compound; symmetry; functional; conduction-band effective mass [m_e]
CsScSe2; R-3m; r²SCAN; 0.56
InAl2As3; Pmn2_1, no. 31; PBEsol; 0.07